First-principles data

S on O's site next to Zr on Hf's site in monoclinic HfO2 (P21/c) (charge -1, spin 1/2, on the O site with 3 Hf at a mean 2.08 Å, about C1 symmetry, nucleus: O with 3 Hf at 2.13 to 2.25 Å and 1 Zr at 2.18 Å, 2.18 Å from the atom with the most spin) was studied in DD-PBE0 on HSE06 geometries, where its isotropic ¹⁷O hyperfine coupling a equals 1.12 MHz, its axial ¹⁷O hyperfine coupling b (A∥ = a + 2b) equals -6.19 MHz, its quadrupole coupling eQVzz/h of ¹⁷O equals -0.50 MHz and its net spin on the atom (in its Voronoi cell) equals 0.069 electrons.

Within PBEsol on HSE06 geometries, the hydrogen-hydrogen pair (H(i)–H(i)) in θ-Al2O3 (C2/m, #12) (charge +1, spin 1/2, about C1 symmetry, nucleus: O with 3 Al at 1.74 to 1.83 Å, 2.46 Å from the atom with the most spin) (remark: this charge is never the stable one) is found to have an isotropic ¹⁷O hyperfine coupling a of -31.5 MHz, an axial ¹⁷O hyperfine coupling b (A∥ = a + 2b) of -7.19 MHz, a quadrupole coupling eQVzz/h of ¹⁷O of 3.31 MHz and a net spin on the atom (in its Voronoi cell) of 0.044 electrons.